Computed values

Calculations on ordered AgTe1.5S0.5 in Cc, monoclinic with r2SCAN+rVV10 yield a shear modulus of 15 GPa and a Young's modulus of 36 GPa.

With DFT (r2SCAN), we obtain for TiWC2 in R-3m, rhombohedral a shear modulus of 230 GPa and a Young's modulus of 557 GPa.

With DFT (r2SCAN), we obtain for Cd24Zn7TiO32 in Cm, monoclinic a shear modulus of 21 GPa and a Young's modulus of 58 GPa.

With r2SCAN+U, we obtain for Ba2MgMoO6 in Fm-3m, cubic a shear modulus of 82 GPa and a Young's modulus of 204 GPa.

With DFT (r2SCAN), we obtain for Cu3Ag in P4/nmm, tetragonal a shear modulus of 34 GPa and a Young's modulus of 94 GPa.

Calculations on Rh2B in Pnma with DFT (r2SCAN) yield a shear modulus of 58 GPa and a Young's modulus of 160 GPa.

With r2SCAN+rVV10, we obtain for CsSbF6 in R-3 a shear modulus of 8 GPa and a Young's modulus of 21 GPa.

With DFT (r2SCAN), we obtain for Ni3Cu2Al in P4mm a shear modulus of 82 GPa and a Young's modulus of 215 GPa.

Calculations on Rb2(SH)Br in P21/m with r2SCAN+rVV10 yield a shear modulus of 6 GPa and a Young's modulus of 17 GPa.

With r2SCAN+rVV10, we obtain for MgGe2O5 in P-1, triclinic a shear modulus of 93 GPa and a Young's modulus of 235 GPa.

Calculations on NiSi3P4 in I-42m, tetragonal with DFT (r2SCAN) yield a shear modulus of 70 GPa and a Young's modulus of 176 GPa.

With r2SCAN+rVV10, we obtain for La3AlO in Pm-3m, cubic a shear modulus of 42 GPa and a Young's modulus of 106 GPa.

Calculations on SrAgBi in P63/mmc, hexagonal with r2SCAN+rVV10 yield a shear modulus of 27 GPa and a Young's modulus of 67 GPa.

With DFT (PBEsol), we obtain for Hf3Al3C5 in P63/mmc, hexagonal a shear modulus of 168 GPa and a Young's modulus of 398 GPa.

Calculations on PrFeSi in P4/nmm with DFT (r2SCAN) yield a shear modulus of 36 GPa and a Young's modulus of 94 GPa.

Calculations on In3AsSe3 in R3m, rhombohedral with r2SCAN+rVV10 yield a shear modulus of 20 GPa and a Young's modulus of 52 GPa.